* CsLi2Cl3 (P-4m2, No. 115): SevenNet-0 (machine-learned potential) elastic constant C44 11.95 GPa, Poisson's ratio (Hill average) 0.302, longitudinal speed of sound in a polycrystal 3.572 km/s, transverse speed of sound in a polycrystal 1.902 km/s, elastic Debye temperature 213.2 K